DFT results

## CdScAlS2Te2 in C2
PBEsol results
volume: 28.6 Å^3/atom

## Ag3BiSe4 in Pmm2
MACE-MPA-0 (machine-learned potential) results
volume: 29.5 Å^3/atom

## Fe4 Mn1 Pt3 in Pm, +1% biaxial strain in the (001) plane
HSE06 results
theoretical band gap: 0.00 eV

## F5 O1 Ti2 in Imm2
PBEsol results
spectral reflectance at 589 nm: 2.127 %
n at 589 nm: 1.266
absorption index k at 589 nm: 0.198
n at 193 nm: 1.829

## Al4 Rh1 Sc1 Sn1 in P4/mmm, +1% biaxial strain in the (100) plane
HISS results
electronic DOS in a window of about ±0.2 eV centered on the Fermi energy: 0.239 states/eV per atom
energy relative to the unstrained structure: 2.447 meV atom⁻¹
average in-plane stress (tensile positive): 2.260 GPa

## Cd5 Ni1 O6 in P31m
PBEsol results
enthalpy of formation: -0.90 eV/atom

## Mo2 Re1 S1 Se5 in Cm
r²SCAN+D3(BJ) results
electronic DOS in a window of about ±0.2 eV centered on the Fermi energy: 0.511 states/eV per atom

## Cl3 Co1 Fe1 I1 in P1
PBEsol results
net magnetization: 1.17 μ_B/atom